Computed values

When a Zn atom (bonded to 4 O; 3.54 Å from the defect) at interstitial H (charge +1; as a hydroxyl; nearest metals Zn at 2.6 Å, In at 2.7 Å, In at 2.8 Å, Ga at 3.2 Å and Ga at 3.2 Å) in a-InGaZnO4 at a low density of 5.53 g/cm³ is calculated with r²SCAN (remark: such values missed their lab check; a learned potential made the glass; includes a lasting rearrangement of the glass), the quadrupole coupling C_Q of ⁶⁷Zn is 21.1 MHz and the field-gradient asymmetry η is 0.34.
When the reaction Si-N + HBr → Si-Br + H-N of one molecule with one Si-N bond in amorphous hydrogenated silicon nitride (SiN:H) with 20 atomic percent hydrogen (simulation cell Si44N62H26) (bond selected as typical, Si–N distance 1.74 Å, first shell of 4 N for the attacked Si and 3 Si for the leaving N, Si–N–Si angles involving the bond 116°, 126°) is calculated with PBE0-D3(BJ) on r2SCAN+rVV10 geometries (remark: the glass is a bond-switching model), the calculated gap of the cell at Γ (before the molecule comes) is 6.01 eV.